Crystal  Space group  Theory  Average electron effective mass [m0]
Ba2LaNbO6  Pn-3  r²SCAN  1.00
RbLiCdSe2  I-4m2  r²SCAN+rVV10  0.22
HfS2I2  #12  r²SCAN+rVV10  1.90
C11H15NO3  P-1  r²SCAN+rVV10  4.10
ZnHfTeO6  P-31c  r²SCAN  0.42
Mn3Rb2O4  #15  r²SCAN+U  0.42
NbY6O12  #148  r²SCAN  6.60
AuLaO3  #11  r²SCAN  2.80
SrSbO2I  Cmcm  r²SCAN  0.69
PaBi3Tl3Se8  #166  r²SCAN+rVV10  0.43
Ra2Cu2NpSe5  C2/m  r²SCAN+rVV10  6.80
AlAg2NaF8  #12  r²SCAN  16.00
C7H10FN3O3S  P-1  r²SCAN+rVV10  16.00
Rb2NbBr2Cl4  I4/mmm  r²SCAN+rVV10  2.10
KLiS  P63/mmc  r²SCAN  0.38
Ga2H3P3O9  #176  r²SCAN  0.86